Computed values

Within PBE0-D3(BJ)//ωB97X-D3(BJ), the electron-induced cleavage of a free HfF2(OH)2 molecule into neutral HfF2(OH), the OH⁺ fragment ion and 2 outgoing electrons (remark: not checked against measurements) is found to have a thermochemical threshold energy at 0 K of 18.52 eV.

Within B2GP-PLYP-D3(BJ)//ωB97X-D3(BJ), the gas-phase dissociative ionization e⁻ + SiHBr3 → SiHBr2 + Br⁺ + 2 e⁻ (remark: not checked against measurements) is found to have a thermochemical threshold energy at 0 K of 15.50 eV.

Within PBE0-D3(BJ)//ωB97X-D3(BJ), the dipolar dissociation (DD) channel e⁻ + TaCl2Br → Br⁻ + [TaCl2]⁺ + e⁻ (gas phase) (remark: not checked against measurements; a ground state's spin is unsure) is found to have a thermochemical threshold energy at 0 K of 8.56 eV.

Within B2GP-PLYP-D3(BJ)//ωB97X-D3(BJ), the gas-phase dissociative ionization e⁻ + LiMe → Li⁺ + CH3 + 2 e⁻ (remark: not checked against measurements) is found to have a thermochemical threshold energy at 0 K of 7.38 eV.